First-principles data

## V4C2N (space group No. 13)
DFT (r2SCAN) results
mass density: 5.82 g/cc
cohesive energy Ec: 6.34 eV/atom
electronic density of states at the Fermi level N(EF): 0.62 per eV per atom